Calculated properties

Calculations on SrZnIn3 (I4mm, #107) with r2SCAN meta-GGA yield a density of 6.38 g/cm³, an energy above the lowest-energy combination of other phases of -11 meV per atom, a cohesive energy (E_coh) of 2.51 eV per atom and a DOS at E_F of 0.24 per eV per atom.

Calculations on the (111) surface of OsIn3 (P42/mnm) with r2SCAN+rVV10 yield a surface energy γ of 1.3 J/m^2.

With r2SCAN meta-GGA, we obtain for Y4C7 (P21/c, #14) an elongation of the Wulff shape of 1.68, an equilibrium morphology flatness of 1.13, a surface area fraction of the dominant form on the equilibrium crystal shape of 32 %, a mean specific surface energy of the Wulff polyhedron of 1.24 J/m^2, a formation energy of a 5 nm nanoparticle of -0.293 eV per atom and a Wulff crystal sphericity of 0.87.

Calculations on TiCu4 (Pnma) with r2SCAN meta-GGA yield an elongation of the Wulff shape of 1.03, an equilibrium morphology flatness of 1.02, a mean specific surface energy of the Wulff polyhedron of 1.985 J/m^2, a formation energy of a 5 nm nanoparticle of 0.101 eV per atom and a Wulff crystal sphericity of 0.95.

With r2SCAN+rVV10, we obtain for rock-salt ScP (Fm-3m) a net magnetic moment μ of 0.0 μB per atom.

With r2SCAN meta-GGA, we obtain for pyrochlore-type lanthanum zirconium oxide an electronic contribution to the dielectric constant from r2SCAN of 4.46.

With r2SCAN meta-GGA, we obtain for LiMoSbO6 (Pna21) a heat of formation of -1.8 eV per atom.

Calculations on alpha′-FeCo with r2SCAN meta-GGA yield a density of 8.36 g/cm³, an energy above the lowest-energy combination of other phases of -21 meV per atom, a cohesive energy (E_coh) of 4.90 eV per atom and a DOS at E_F of 0.32 per eV per atom. In the lab, it shows a density of 8.2 g/cm³ (wairauite).

Calculations on IrCuGa2 (Fm-3m) with r2SCAN meta-GGA yield a density of 12.01 g/cm³, an energy above the lowest-energy combination of other phases of 166 meV per atom, a cohesive energy (E_coh) of 4.39 eV per atom and a DOS at E_F of 0.37 per eV per atom.

Calculations on K3Ir2Zn7 (I4/mmm, #139) with r2SCAN+rVV10 yield a volume per atom of 26 Å³/atom.

With r2SCAN+rVV10, we obtain for AgCdGaSe3 (Cm, #8) a net magnetic moment μ of 0.0 μB per atom.

With r2SCAN+rVV10, we obtain for WC-type zirconium monosulfide a heat of formation of -1.9 eV per atom.

Calculations on LuZn3N3 (P63/mmc, #194) with r2SCAN meta-GGA yield a G-modulus of 92 GPa and an elastic modulus (E) of 232 GPa.

With a fit to the RPA's screening (on r2SCAN's bands), we obtain for Ge2Se3 (P21/c, #14) a reciprocal screening length of 1.16 Å⁻¹.

Calculations on the (101) ThBi2 surface (Pnma, #62) with r2SCAN meta-GGA yield a surface energy γ of 0.8 J/m^2.

Calculations on a Ge atom occupying a Bi lattice site in Bi7Ta3O18 (P1, #1) with the study of a defect in HSE06 (with r2SCAN's lattice and size correction) yield a donor level below the CBM (HSE06) of 1.19 eV, a defect acceptor ionization energy E_A − E_V calculated with HSE06 of 2.50 eV and a HSE06 trap depth of the deepest defect level, relative to the nearest band edge of 1.19 eV.